First-principles data

At the r²SCAN+rVV10 level, monoclinic Cs₂Hg₂UCl₆ (No. 12) shows an electron effective mass m* of 49.00 mₑ.
According to DFT-r2SCAN, La3Al4 (Cmcm) has a smallest aluminum–aluminum separation d_min of 2.65 Å and a nearest-neighbour bond length d(La–Al) of 3.24 Å.